First-principles data

[r²SCAN] MgRuSi [#189]: net magnetization = 0.00 Bohr magnetons per atom
[r2SCAN+rVV10] TlC7F [P3]: net magnetization = 0.00 Bohr magnetons per atom